Simulation summary

Co₂P (dicobalt phosphide) (space group #225) was studied in GGA-PBE, where its density ρ equals 7.21 g/cm3, its E_hull (compound itself excluded from the hull) equals -113 meV atom⁻¹, its cohesive energy of the solid equals 5.08 eV per atom and its total DOS at the Fermi energy equals 0.50 per eV per atom. When Co2P (Pnma) is measured, the density is 7.4 g/cm³ (pycnometry). Within r²SCAN, GaN: the GaN(10−10) surface with 2 N and 4 H added, structure 7eecde is found to have a net change in energy since the start of -8.37 eV. Within r²SCAN, ZrOSe (space group #129) is found to have a density ρ of 6.86 g/cm3, an E_hull (compound itself excluded from the hull) of 58 meV atom⁻¹ and a cohesive energy of the solid of 6.29 eV per atom. Within r2SCAN+rVV10, Rb2PdAs2 (space group Cmcm) is found to have a density ρ of 4.73 g/cm3, an E_hull (compound itself excluded from the hull) of -82 meV atom⁻¹ and a cohesive energy of the solid of 3.06 eV per atom.